crystal; case; functional; remark; nuclear quadrupole interaction constant C_Q(¹¹⁵In) [MHz]; asymmetry parameter of the nuclear quadrupole interaction
amorphous InGaZnO4 of low density (5.53 g/cm³); In atom (bonded to 6 O at 2.10 to 2.28 Å), defect-free, quenched sample 8; DFT (r2SCAN); "such values missed their lab check, which had only other elements; a learned potential made the glass"; -130; 0.66